Simulation summary

With DFT-PBEsol, we obtain for Ti4MoN5 (space group R-3m) (-1.5% uniaxial strain along [0001]) a mean strain normal to the load axis of 0.478 %. With DFT-PBE, we obtain for GaAlO$_{3}$ (space group R$\bar{3}$) (+1.2% [0001] uniaxial strain) a mean strain normal to the load axis of -0.236 %. Calculations on AgLiTaNbO6 (space group R3) (+2% uniaxial strain along [0001]) with DFT-PBE yield a mean strain normal to the load axis of -0.488 %. Calculations on In$_{7}$P$_{5}$As$_{2}$ (space group R3m) (+2.4% [0001] uniaxial strain) with DFT-PBEsol yield a mean strain normal to the load axis of -0.523 %. With r²SCAN+D3(BJ), we obtain for SnPtS$_{2}$Se$_{2}$ (space group P3m1) (+1.2% [1$\bar{1}$00] uniaxial strain) a mean strain normal to the load axis of -0.400 %. With PBE+D3(BJ), we obtain for ZrSiTe (space group P4/nmm) (-1% uniaxial strain along [110]) a mean strain normal to the load axis of 0.318 %. Calculations on RhCo (space group R$\bar{3}$m) (-1% [1$\bar{1}$00] uniaxial strain) with DFT-PBEsol yield a mean strain normal to the load axis of 0.267 %. With PBE+D3(BJ), we obtain for CaSe$_{2}$ (space group I4/mmm) (+2% [001] uniaxial strain) a mean strain normal to the load axis of 0.009 %. With DFT (r2SCAN), we obtain for Hf$_{4}$Sn$_{2}$SiGeO$_{16}$ (space group P$\bar{4}$m2) (-0.8% [110] uniaxial strain) a mean strain normal to the load axis of 0.318 %. Calculations on FeZnTe$_{2}$ (space group P$\bar{4}$m2) (+2.4% [110] uniaxial strain) with rev-vdW-DF2 yield a mean strain normal to the load axis of -0.804 %. With DFT-PBEsol, we obtain for anti-Ruddlesden–Popper Ca$_{4}$Bi$_{2}$O (-1.5% [001] uniaxial strain) a mean strain normal to the load axis of 0.324 %. With DFT-PBEsol, we obtain for TiTa$_{2}$NbCo$_{8}$ (space group R3m) (+1.6% [0001] uniaxial strain) a mean strain normal to the load axis of -0.377 %.